Simulation summary

tetragonal MgCu2SnTe4 in I-4; DFT (PBEsol); formation energy: -0.26 eV/atom
CuGaSe2 in P-4m2; GW (G0W0@HSE06); computed smallest direct gap: 0.955 eV; vs experiment: CuGaSe2 (I-42d): band gap 1.69 eV (single crystal, listed with 7.7 K photoluminescence data)
tetragonal Au2ZnCl4 in I-42m; DFT (PBEsol); density: 5.434 g/cm³; mean distance to the nearest neighbour: 2.344 Å; lattice constant a: 6.203 Å; lattice constant c: 9.548 Å; mean distance from the Au site to its 4 nearest neighbours: 2.531 Å
cubic MgNiPtZn in F-43m, on the lattice of MgIrPtZn; rMS-RPBEl; spin polarisation near the Fermi level: 12.78 %; largest spin moment on one atom: 0.370 μB
tetragonal NbZn2Ga in P4/mmm, -0.75% uniaxial strain along [100]; DFT-LDA; density of states within about 0.2 eV of the Fermi level: 0.218 states/eV per atom; mean Fermi velocity: 7.333 10⁵ m/s
orthorhombic V2WGe2Si4 in C222; r²SCAN+SOC; density of states within about 0.2 eV of the Fermi level: 0.403 states/eV per atom
SrAg2Sn3 in P6/mmm; HSEsol; elastic constant C33: 128.5 GPa; elastic constant C44: 7.62 GPa; Poisson's ratio (Hill average): 0.354; longitudinal speed of sound in a polycrystal: 3.422 km/s; transverse speed of sound in a polycrystal: 1.625 km/s; elastic Debye temperature: 185.2 K
monoclinic GaBiSe in P2_1/m; rVV10; volume: 30.6 Å³/atom
trigonal SrBe2P2 in P-3m1; MS2; volume: 17.3 Å³/atom
orthorhombic calcium orthostannate (Ca2SnO4) in Pbam, at 12 GPa; HSE06 hybrid DFT; computed band gap: 4.89 eV; vs experiment: Ca2SnO4 (Pbam) at ambient pressure: band gap 5.05 eV
In8SnPb in C2/m, -2.4% biaxial strain in the (010) plane; DFT (PBEsol) (remark: without LO-TO splitting); highest zone-center phonon frequency: 116 cm-1
La6As2SbBiP2 in C2/m; r2SCAN meta-GGA; density of states within about 0.4 eV of the Fermi level: 0.107 states/eV per atom; highest zone-centre vibration of the computed cell: 227.9 cm⁻¹; energy of mixing from La6As2SbBi3 and La6As2SbP3 in the C2/m structure: 37.02 meV/atom